r2SCAN meta-GGA predicts that TiGe2O6 (space group #15) (at 600 kelvin) has a grain-interior phonon thermal conductivity parallel to a at 100 nm grain size of 1.4 W/m·K, a lattice thermal conductivity along the b axis within a single 100 nm grain of 1.5 W/m·K and a lattice thermal conductivity along the c axis within a single 100 nm grain of 2.3 W/m·K.
r²SCAN+U predicts that RbRa2Ni2F9 (space group #160) (at 300 kelvin) has a grain-interior phonon thermal conductivity parallel to a at 100 nm grain size of 1.2 W/m·K, a lattice thermal conductivity along the b axis within a single 100 nm grain of 1.2 W/m·K and a lattice thermal conductivity along the c axis within a single 100 nm grain of 0.90 W/m·K.